First-principles data

SnSb₂Te₄, Al_Sn in a sheet, biaxially strained in plane by +1%, doped at 1 in 4 by PBEsol => E_vac − EF 4.5 eV
rhombohedral TaNbC₂ (space group R-3m), (11-20)-oriented surface, slab thickness = 6.3 Å by r2SCAN+SOC => E_vac − EF 4.1 eV
orthorhombic Ga₃As₂Sb (space group Imm2), (010)-oriented surface, slab thickness = 6.2 Å by PBEsol => E_vac − EF 4.7 eV
ruthenium monophosphide, (100)-cut slab, about 8 Å thick, with antimony in place of the outermost phosphorus by PBE => E_vac − EF 4.3 eV
cubic PtInAl (space group F-43m), (110)-oriented surface, slab thickness = 8.8 Å by PBE => E_vac − EF 4.3 eV
NaCl-type scandium monosulfide, (110)-oriented surface, slab thickness = 7.3 Å by PBEsol => E_vac − EF 3.2 eV
cubic zirconium carbide, (001)-oriented surface, slab thickness = 14.1 Å by PBE => E_vac − EF 4.0 eV; vs experimental value: ZrC (Fm-3m): work function 3.8 eV
monoclinic Zr₂TiNbN₄ (space group C2/m), (010)-oriented surface, slab thickness = 4.7 Å by PBE => E_vac − EF 3.3 eV
WMo, (100)-cut slab, about 8 Å thick, with niobium in place of the outermost molybdenum by PBE => E_vac − EF 3.9 eV
CuNi₃Sn₂, (001)-cut slab, film thickness ca. 13 Å, Miller indices {001} in the underlying tetragonal lattice, Si substitution at the outermost Sn positions by LDA => E_vac − EF 4.6 eV
HfNi3 (space group P63/mmc), (0001) surface, 12.9 Å film by PBE => E_vac − EF 4.7 eV
TiSi2-type titanium digermanide, (100)-oriented surface, slab thickness = 5.1 Å by LDA => E_vac − EF 4.9 eV
rhombohedral dititanium carbide (space group R-3m), (11-20)-oriented surface, slab thickness = 6.1 Å by PBE => E_vac − EF 3.1 eV
monoclinic RuNiGe₂ (space group P2₁), (001)-oriented surface, slab thickness = 4.7 Å by revPBE => E_vac − EF 4.4 eV
La2Au2SnAs (space group P-6m2), (11-20) surface, 9.4 Å film by PBEsol (remark: doubtful) => E_vac − EF 3.6 eV
L12 PdAu3 (space group Pm-3m), (111) surface, 9.3 Å film by PBE => E_vac − EF 5.3 eV